DFT results

Task: estimate the r²SCAN on r²SCAN+rVV10 geometries result for an unsupported MgO(100) film (NaCl structure, Fm-3m, 8 cation layers) (2 by 2 cell, each surface having taken up 1 H2O for every 35 Å²) (remark: not checked against measurements).
Answer: energy relative to the bulk rock salt (Fm-3m) phase and free H2O at 0 K 114.3 meV per cation